formula, symmetry, case, method, remark, result
molysite (FeCl3), R-3, "two-dimensional crystal, N = 3 layers", rev-vdW-DF2, not the ground state, ionization potential 7.4 eV
MgCu2-type BaPd2, -, "neutral Ba vacancy defect (Vac(Ba)), 24-site supercell", DFT (PBEsol), -, density of states within about 0.4 eV of the Fermi level 0.327 states/eV per atom